Calculated properties

HSE06 run on an O vacancy with added F near the interface of amorphous HfO2 on amorphous SiO2, 0.3 Å into the amorphous HfO2 from interface 1 (remark: one site in one model; its depth differs with its charge; this method missed its lab check) finished: +1/-1 CTL referenced to the VBM of amorphous HfO2 = 3.68 eV
r2SCAN run on interstitial-type H defect near the boundary of non-crystalline HfO2 on non-crystalline Al2O3, depth of 1.4 Å in amorphous Al2O3 from interface 2, 1 O neighbor(s) in charge state +1, 2 Hf neighbor(s) in charge state -1 (remark: one site in one model; a metastable level in HSE06; the H stays a proton, with its electrons on the stack's own atoms; the same calculation in HSE06 missed its lab check) finished: +1/0 CTL referenced to the VBM of amorphous HfO2 = 3.80 eV
HSE06 run on interstitial-type O defect near the boundary of non-crystalline HfO2 on non-crystalline In3GaZn2O8, interface 1, depth 2.8 Å into a-HfO2, CN(Hf) = 3 and CN(O) = 1 for charge +2, CN(Hf) = 3 for charge -2 (remark: one site in one model; one charge is only metastable; the glass itself may hold the carrier; the defect moves or rebonds away from this site; a charge may be bound only by the small cell; this method missed its lab check) finished: +1/0 CTL referenced to the VBM of amorphous HfO2 = 0.08 eV, conduction band minimum of amorphous HfO2 minus the (+1/0) charge transition level = 5.48 eV
HSE06 run on near-interfacial V_O in an amorphous HfO2/InGaZn4O7 bilayer, both layers amorphous, 5.4 Å deep in the a-HfO2 layer measured from interface 1, bonded to 3 Hf (remark: one site in one model; one charge is only metastable; the defect moves or rebonds away from this site; not converged with the cell's size; a lower structure may be missing; this method missed its lab check) finished: +2/0 CTL referenced to the VBM of amorphous HfO2 = 4.44 eV, conduction band minimum of amorphous HfO2 minus the (+2/0) charge transition level = 1.11 eV